DFT results

When neutral v$_\text{Co}$ (site 1 of 2) in Co$_{3}$RuSi$_{8}$ (space group Fmmm, No. 69) (24-atom cell, from the pure elements) is calculated with r2SCAN, the formation energy is 2.02 eV.

We ran MACE-MPA-0 (machine-learned potential) on neutral O$_\text{i}$ in Au$_{2}$ScY$_{2}$ (space group P4/mbm, No. 127) (30-atom cell, from the pure elements) and found that its formation energy is -6.06 eV.

When neutral P$_\text{Al}$ (site 1 of 3) in Al$_{3}$In$_{3}$P$_{2}$Sb$_{4}$ (space group P1, No. 1) (24-atom cell, from the pure elements) is calculated with PBEsol, the formation energy is 1.81 eV.

When neutral P$_\text{In}$ (site 1 of 4) in ordered In$_{0.5}$Ga$_{0.5}$P (space group R3m, No. 160) (48-atom cell, from the pure elements) is calculated with HSE06 (remark: doubtful: it includes the strain energy of another functional's geometry), the formation energy is 2.51 eV.